Computed values

r²SCAN gives PdCuAsO (P4/nmm) an E_f of -0.34 eV/atom.
AM05 predicts that ZrAgCu4 (F-43m) has an E_f of -0.17 eV/atom.
MACE-MPA-0 (machine-learned potential) predicts that MgPbSn4S6 (P2/m) has an E_f of -0.56 eV/atom.
PET-OMat-S (machine-learned potential) gives Ta8Ga (I4/mmm) an E_f of -0.04 eV/atom.
LDA predicts that BaPH (R3m) has an E_f of -0.81 eV/atom.
WC gives CaRhP (P-6m2) an E_f of -0.99 eV/atom.
r²SCAN+D4 gives In2Al2N3As (Cmm2) an E_f of -0.51 eV/atom.
rSCAN gives Zr3FeO (Pm-3m) (remark: not the ground state; doubtful: it includes the strain energy of another functional's geometry) an E_f of -1.06 eV/atom.
HSE predicts that Nb2Al (I4/mcm) has an E_f of -0.24 eV/atom.
GGA-PBEsol predicts that Ba3InO4F (I4/mcm) has an E_f of -2.59 eV/atom.
PET-OMat-S+D3(BJ) (machine-learned potential) predicts that ordered Ge0.4Sn0.6S0.8Se1.2 (P3m1) has an E_f of -0.33 eV/atom.
SG4 predicts that Nb4SiGeC2 (P-6m2) has an E_f of -0.68 eV/atom.
TM predicts that HfMo3CN3 (Amm2) (remark: doubtful: it includes the strain energy of another functional's geometry) has an E_f of -0.58 eV/atom.
r²SCAN+D4 predicts that ordered ZnAl1.5Ga0.5O4 (R-3m) has an E_f of -2.72 eV/atom.
r²SCAN predicts that SrMgZn2H4F4 (Cmmm) has an E_f of -1.67 eV/atom.
GGA-PBEsol gives SrTiIrIn (F-43m) an E_f of -0.04 eV/atom.
r²SCAN predicts that TaPd2 (Cmcm) (remark: doubtful) has an E_f of -0.45 eV/atom.
GGA-PBEsol predicts that Hf3Zr3Rh4Cu2 (I4/mmm) has an E_f of -0.58 eV/atom.
r²SCAN gives ZrNbAlC (P63mc) an E_f of -0.71 eV/atom.
WC predicts that LaLuS2F2 (C2/m) (remark: doubtful: it includes the strain energy of another functional's geometry) has an E_f of -3.07 eV/atom.
r²SCAN predicts that ordered Sc0.8Ga0.2N (Immm) has an E_f of -1.78 eV/atom.
PBEsol+D3 predicts that CaGeF6 (R-3) has an E_f of -3.13 eV/atom.
HSE predicts that K2RuZnC6N6 (Fm-3m) has an E_f of -0.18 eV/atom.
PET-OMat-S+D3(BJ) (machine-learned potential) gives Al2BAs2Sb (Imm2) an E_f of -0.08 eV/atom.